DFT results

Compound & Symmetry & Method & Bulk modulus [GPa] \\
\hline
Ta$_4$CuC$_3$ & P6$_3$/mmc, #194 & DFT (r2SCAN) & 253 \\
Sr$_4$HfV$_3$O$_{12}$ & Im$\bar{3}$m, #229 & DFT (r2SCAN) & 189 \\